Computed values

KCuMnS2 (100) surface [I-4m2, no. 119], t_film = 7.8 Å / GGA-PBEsol / mean NN distance 2.480 Å / separation of the film's two opposite outermost atomic planes 9.150 Å / shortest nearest-neighbor distance 2.211 Å
TiIrO4 [P21/c, no. 14] / MACE-MPA-0 (machine-learned potential) / volume per atom 10.1 A^3/atom
BiSb3Se4Te2 [Pm, no. 6], 2D slab, 2-layer slab / LDA / computed direct band gap 0.485 eV
RuOCl2 [Immm, no. 71] / PBE+D3(BJ) (remark: doubtful) / D(E) averaged from about 0.2 eV below to about 0.2 eV above EF 0.253 states/eV per atom